Calculations on Fr₂LiSbBr₆ (Fm3̄m, #225) with r2SCAN+rVV10 yield an electron effective mass for density of states calculations of 1.4 m_0, a N_c at 300 K of 4.2e+19 cm⁻³, a ΔE to next CB of 0.91 eV, a m_h* of 1.2 m_0, a hole density-of-states effective mass of 5.0 m_0 and a VB effective density of states at 300 K of 2.8e+20 cm⁻³.
Calculations on Cs₄U₃Si₄O₁₇ (Cm, #8) with r2SCAN+U yield an electron effective mass for density of states calculations of 2.7 m_0, a N_c at 300 K of 1.1e+20 cm⁻³, an energy of the next same-spin conduction band above the lowest conduction band of 0.15 eV, an energy separation to the opposite-spin conduction band minimum of 0.37 eV, a hole density-of-states effective mass of 12 m_0 and a VB effective density of states at 300 K of 9.8e+20 cm⁻³.
With r2SCAN+rVV10, we obtain for the lithium lead tin chloride Li₂PbSnCl₆ (R3, #146) an electron effective mass for density of states calculations of 3.3 m_0, a N_c at 300 K of 1.5e+20 cm⁻³, a ΔE to next CB of 0.15 eV, a m_h* of 4.4 m_0, a hole density-of-states effective mass of 8.1 m_0 and a VB effective density of states at 300 K of 5.8e+20 cm⁻³.
Calculations on C14H32B2CoO18 (P-1) with r2SCAN+rVV10 yield an electron effective mass for density of states calculations of 11 m_0, a N_c at 300 K of 8.6e+20 cm⁻³, an energy of the next same-spin conduction band above the lowest conduction band of 0.01 eV, an energy separation to the opposite-spin conduction band minimum of 0.03 eV, a hole density-of-states effective mass of 16 m_0 and a VB effective density of states at 300 K of 1.6e+21 cm⁻³.